The neutral v_Al defect (next to 2 Al, 2 As and 4 P) in ordered AlP0.5As0.5 (C2/m, No. 12) (32 atoms/cell) was studied in DFT-LDA (remark: doubtful), where its density of states within about 0.4 eV of the Fermi level equals 0.343 states/eV per atom.
Within DFT (r2SCAN), the neutral v_Sn defect (site 1 of 2) in Bi2Sn2Ca (Cmcm, No. 63) (30 atoms/cell) is found to have a density of states within about 0.4 eV of the Fermi level of 0.454 states/eV per atom.
The In_Zn defect in Zn2Pd5Si (Pbam, No. 55) (1 of 8 replaced) was studied in DFT (PBEsol), where its substitution energy equals 0.25 eV.
a (010)-oriented Sn5In surface (Cmmm, No. 65) (7.2 Å thick film) was studied in BEEF-vdW, where its work function equals 4.17 eV.
Al2Ni2Y (I4/mmm, No. 139) was studied in r2SCAN+rVV10, where its volume equals 16.0 Å³ per atom.
The neutral v_Ge defect in GaMg2Ge (P2_1/m, No. 11) (32 atoms/cell) was studied in r2SCAN+rVV10, where its density of states within about 0.4 eV of the Fermi level equals 0.240 states/eV per atom.
Within HSEsol, CaSbO4 (P-1, No. 2) is found to have a computed band gap of 4.42 eV.
Within DFT (PBEsol), P substituting for S (site 4 of 4) in weissbergite (TlSbS2) (P-1) (1 in 16) is found to have a lattice constant a of 5.999 Å, a lattice constant b of 6.572 Å, a lattice constant c of 11.63 Å, a mean distance from the doped site to its nearest neighbour of 2.565 Å and a change in volume per atom of -1.048 %.
Within DFT (r2SCAN), the Ga_Al defect (site 2 of 3) in Al5Co (P-3m1, No. 164) (1 of 20 replaced) (remark: doubtful) is found to have a substitution energy of 0.30 eV.
a (110)-oriented IrBa2O6 surface (Fm-3m, No. 225) (5.7 Å thick film) was studied in DFT (PBEsol), where its surface energy equals 0.38 J/m².
Within HSE12s, a (110)-oriented Ga2Co3Fe surface (P4/mmm, No. 123) (4.0 Å thick film) (remark: doubtful) is found to have a work function of 4.45 eV.
The neutral O_i defect in Y4CaSrS8 (R3m, No. 160) (28 atoms/cell) was studied in DD-PBE0, where its computed widest gap near the Fermi level equals 3.985 eV and its computed gap between filled and empty levels equals 3.985 eV.
Within DFT (PBEsol), GaAlBi2O6 (Pcc2, No. 27) is found to have a volume of 13.5 Å³ per atom.
Within MACE-MPA-0 (machine-learned potential), Ta4CrW3N4 (I4mm) is found to have a transverse speed of sound in a polycrystal of 2.606 km/s and an elastic Debye temperature of 379.8 K.
Within HSE12, Pt5Ta (Cmmm, No. 65) is found to have a density of states within about 0.2 eV of the Fermi level of 0.492 states/eV per atom.
Mn2Ba3S6 (Fmmm, No. 69) was studied in DFT (PBEsol), where its lattice constant a equals 6.541 Å, its lattice constant b equals 6.543 Å and its lattice constant c equals 24.78 Å.
Ni substituting for Cu in Cu3AsS4 (P-43m) (1 in 12) was studied in DFT (PBEsol), where its density of states within about 0.4 eV of the Fermi level equals 0.433 states/eV per atom.
Within DFT-LDA, a neutral C vacancy (site 4 of 6) in TiSi2C3 (Cm) (48-atom cell, from the pure elements) (remark: doubtful: it includes the strain energy of another functional's geometry) is found to have a defect formation energy of 2.77 eV.
Within PET-OMat-S (machine-learned potential), the neutral Mo_Hf defect in MoHfSb (I4/mmm, No. 139) (supercell size: 30 atoms, reference: pure elements) is found to have a defect formation energy of 1.70 eV.
Within DFT (PBEsol), a (010) slab of In5Ag (roughly 13 angstroms thick) (remark: doubtful) is found to have a density of states within about 0.2 eV of the Fermi level of 0.398 states/eV per atom.
I substituting for Se in Cu2PSe4 (I-42m) (1 in 20) was studied in DFT (r2SCAN), where its lattice constant a equals 5.711 Å, its lattice constant c equals 9.850 Å, its mean distance from the doped site to its 3 nearest neighbours equals 2.632 Å and its change in volume per atom equals 1.950 %.
Within BEEF-vdW, S substituting for As (site 3 of 3) in Ga8P5As3 (P1) (1 in 6) (remark: doubtful: it includes the strain energy of another functional's geometry) is found to have a substitution energy of 0.25 eV.
The neutral Hf_i defect in InFe2Hf3 (P4/mmm, No. 123) (24 atoms/cell) was studied in AM05 (remark: doubtful), where its net spin moment of the cell equals 0.044 μB and its largest spin moment on one atom equals 0.026 μB.
Within PET-OMat-S (machine-learned potential), NbZrHf2N4 (R-3m, No. 166) (remark: without LO-TO splitting) is found to have a top optical phonon of 535 cm⁻¹.
Within AM05, the neutral Va_Pd defect (site 4 of 4) in BiPd9V2 (P4/mmm, No. 123) (24 atoms/cell) is found to have a density of states within about 0.4 eV of the Fermi level of 0.967 states/eV per atom, a spin polarisation near the Fermi level of 57.82 %, a net spin moment of the cell of 5.848 μB and a largest spin moment on one atom of 1.504 μB.
The Se_Cl defect in PbFCl-type CaHCl (1 of 16 replaced) was studied in optPBE-vdW (remark: doubtful: it includes the strain energy of another functional's geometry), where its substitution energy equals 3.17 eV.
Hg2Cd8Te3SSe6 (Pm, No. 6) was studied in Stillinger-Weber (force field), where its bulk modulus equals 49 GPa.
The (11-20) surface of In3Se (R-3m) (5.9 Å film) was studied in DFT (PBEsol), where its work function equals 4.00 eV.
A neutral Cu-on-Ga antisite (next to 6 Cu) in Hf2NiCu3Ga2 (P3m1) (32-atom cell, from the pure elements) was studied in r2SCAN+rVV10, where its defect formation energy equals 1.00 eV.
Within DFT (PBEsol), the neutral v_Sc defect in MnSc2TeO8 (Cmmm, No. 65) (24 atoms/cell) is found to have a net spin moment of the cell of 2.956 μB and a largest spin moment on one atom of 1.793 μB.
Within DFT (PBEsol), a (110)-oriented TiCsSeS2 surface (P-1, No. 2) (13.7 Å thick film) is found to have a surface energy of 0.64 J/m².
The I_S defect in ordered MgS0.5Se0.5 (I-42d, No. 122) (I doping level: 25%) was studied in vdW-DF-C09 (remark: doubtful), where its net spin moment of the cell equals 0.048 μB and its largest spin moment on one atom equals 0.011 μB.